First-principles data

Calculations on the V_{Ga}-N_{As} complex in zinc-blende GaAs (charge -2, spin 1/2, about C1 symmetry, nucleus: As with 3 Ga at 2.43 to 2.47 Å, 3.52 Å from the atom with the most spin) with r2SCAN on HSE06 geometries yield a quadrupole coupling eQVzz/h of ⁷⁵As of 37.7 MHz and a net spin on the atom (in its Voronoi cell) of 0.214 electrons.